Ni5SnSb (space group P4/mmm) by PBEsol => calculated bandgap 0.00 eV